[r2SCAN on HSE06 geometries] alpha-quartz SiO2 (space group P3221), Al on Si's site, charge 0, spin 1/2, about C1 symmetry, nucleus: O with 2 Si at 1.60 to 1.62 Å, 2.57 Å from the atom with the most spin (remark: HSE06, which gave the structure, may spread the hole too far): quadrupole coupling eQVzz/h of ¹⁷O = -4.87 MHz, net spin on the atom (in its Voronoi cell) = 0.077 electrons